| Crystal | Space group | Theory | Average volume per atom [Å3/atom] |
|---|---|---|---|
| Hg₂ZnTeS₂ | Cmc2₁, no. 36 | r2SCAN+rVV10 | 26.1 |
| AsSCl | P2₁/c, no. 14 | r2SCAN+rVV10 | 24.7 |